First-principles data

CaYPS (Pmmn), neutral S vacancy by r²SCAN → change in net magnetic moment per vacancy 1.01 Bohr magnetons